According to r2SCAN+U, Sr2Ca3V3O13 (strontium calcium vanadium oxide) in #1 has a density of 3.70 g/cc and a signed distance to the hull of all other phases (positive above) of 0 meV/atom. According to r2SCAN+rVV10, Cs2NaLi3Bi2 in R3m has a density of 4.40 g/cc, a signed distance to the hull of all other phases (positive above) of 72 meV/atom and an energy of cohesion of 2.10 eV atom⁻¹. At the r²SCAN level, La3Cu3Sb4 (lanthanum copper antimonide) in #220 shows a density of 7.52 g/cc, a signed distance to the hull of all other phases (positive above) of -5 meV/atom and an energy of cohesion of 4.32 eV atom⁻¹. At the r²SCAN level, NdNiGe3 (neodymium nickel germanide) in #107 shows a density of 7.61 g/cc, a signed distance to the hull of all other phases (positive above) of 63 meV/atom and a density of states at the Fermi level of 0.21 per eV per atom. At the r2SCAN+rVV10 level, BN in #160 shows a density of 3.51 g/cc, a signed distance to the hull of all other phases (positive above) of 29 meV/atom and an energy of cohesion of 6.93 eV atom⁻¹. Experiment gives BN (phase not stated) a density of 2.27 g/cm³ (theoretical density). Experiment gives BN (zincblende, F-43m) a cohesive energy of 6.7 eV per atom. At the r²SCAN level, LiSiON in #29 shows a density of 2.76 g/cc, a signed distance to the hull of all other phases (positive above) of -15 meV/atom and an energy of cohesion of 5.51 eV atom⁻¹. At the SCAN level, Ba3BeO4 (barium beryllium oxide) in #167 shows a density of 5.75 g/cc. According to r²SCAN, ScTa24As16S16 in #6 has a density of 9.85 g/cc, a signed distance to the hull of all other phases (positive above) of 55 meV/atom, an energy of cohesion of 5.96 eV atom⁻¹ and a density of states at the Fermi level of 0.24 per eV per atom. At the r²SCAN level, PdPtIn2 intermetallic in #225 shows a density of 12.56 g/cc, an energy of cohesion of 4.19 eV atom⁻¹ and a density of states at the Fermi level of 0.31 per eV per atom. At the r²SCAN level, Zr3O3N2 in #9 shows a density of 5.02 g/cc and an energy of cohesion of 7.26 eV atom⁻¹. According to r²SCAN, Cu6Al19Se32 (copper aluminum selenide) in #8 has a density of 4.23 g/cc, a signed distance to the hull of all other phases (positive above) of 13 meV/atom, an energy of cohesion of 3.90 eV atom⁻¹ and a density of states at the Fermi level of 0.15 per eV per atom. At the r²SCAN level, HfSi (hafnium silicide) in #63 shows a density of 10.17 g/cc, a signed distance to the hull of all other phases (positive above) of -81 meV/atom, an energy of cohesion of 6.37 eV atom⁻¹ and a density of states at the Fermi level of 0.22 per eV per atom. In experiments on HfSi (FeB type, Pnma), the density is 10.27 g/cm³.